Simulation summary

PbSbO2Br in I4mm, (100) surface, 7.9 Å film; PBE; mean nearest-neighbour distance: 2.342 Å; film thickness t from the outermost nuclear positions: 6.341 Å; closest atom–atom distance: 1.979 Å
ordered Mg0.5Cd0.5S in R-3m, #166, (11-20)-oriented surface, 11.4 Å slab; r²SCAN; mean nearest-neighbour distance: 2.529 Å; film thickness t from the outermost nuclear positions: 9.571 Å; closest atom–atom distance: 2.423 Å
HfSnO4 in P21/c, #14, (001)-oriented surface, 10.8 Å slab; PBE; mean nearest-neighbour distance: 2.024 Å; film thickness t from the outermost nuclear positions: 9.649 Å; closest atom–atom distance: 1.947 Å
ordered In0.6Al0.4P in R3m, #160, (11-20)-oriented surface, 4.1 Å slab; PBE; mean nearest-neighbour distance: 2.397 Å; film thickness t from the outermost nuclear positions: 2.717 Å; closest atom–atom distance: 2.309 Å
PtPdF8 in C2, #5, (100)-oriented surface, 13.5 Å slab; PBE; mean nearest-neighbour distance: 1.925 Å; film thickness t from the outermost nuclear positions: 13.19 Å; closest atom–atom distance: 1.875 Å
NaLuO2 in I41/amd, #141, (001)-oriented surface, 5.0 Å slab; PBE; mean nearest-neighbour distance: 2.186 Å; film thickness t from the outermost nuclear positions: 3.086 Å; closest atom–atom distance: 2.103 Å
Bi2Se3 (dibismuth triselenide) in Pnma, #62, (010)-oriented surface, 6.2 Å slab; PBEsol; mean nearest-neighbour distance: 2.680 Å; film thickness t from the outermost nuclear positions: 4.673 Å; closest atom–atom distance: 2.611 Å
LaB5C in P4mm, #99, (110)-oriented surface, 14.7 Å slab; PBE; mean nearest-neighbour distance: 1.810 Å; film thickness t from the outermost nuclear positions: 13.54 Å; closest atom–atom distance: 1.555 Å
B2CTe in R3m, #160, isolated sheet, 4 layers thick; rVV10; mean nearest-neighbour distance: 1.801 Å; thickness excluding van der Waals radii: 21.82 Å; mean spacing of neighbouring layers: 6.244 Å
As2Se3 (diarsenic triselenide) in C2/m, #12, isolated sheet, 2 layers thick; PBE+D3(BJ); mean nearest-neighbour distance: 2.530 Å; thickness excluding van der Waals radii: 12.43 Å; mean spacing of neighbouring layers: 6.618 Å
CO2 (carbon dioxide), film with its surfaces parallel to the (0001) planes, about 8 Å thick, with selenium in place of the outermost oxygen; PBEsol; mean nearest-neighbour distance: 1.430 Å; thickness excluding van der Waals radii: 9.257 Å; d_NN between a substituted site and the rest of the film: 1.758 Å
NbMn in R-3m, (10-10) surface, 3.4 Å film; PBE (remark: doubtful); mean nearest-neighbour distance: 2.231 Å; film thickness t from the outermost nuclear positions: 2.120 Å; closest atom–atom distance: 2.015 Å
Nb2W2Mo in C2/m, #12, (100)-oriented surface, 13.2 Å slab; PBE; mean nearest-neighbour distance: 2.661 Å; film thickness t from the outermost nuclear positions: 11.42 Å; closest atom–atom distance: 2.541 Å
ordered Cs0.25K0.75Cl in R-3m, #166, (11-20)-oriented surface, 4.6 Å slab; PBE; mean nearest-neighbour distance: 3.035 Å; film thickness t from the outermost nuclear positions: 2.669 Å; closest atom–atom distance: 2.994 Å
hexagonal niobium diboride, (10-11)-oriented surface, 4.2 Å slab; r²SCAN; mean nearest-neighbour distance: 1.906 Å; film thickness t from the outermost nuclear positions: 2.659 Å; closest atom–atom distance: 1.696 Å
Y2OTe2 in P-6m2, #187, (11-20)-oriented surface, 4.0 Å slab; PBE; mean nearest-neighbour distance: 2.605 Å; film thickness t from the outermost nuclear positions: 2.590 Å; closest atom–atom distance: 2.022 Å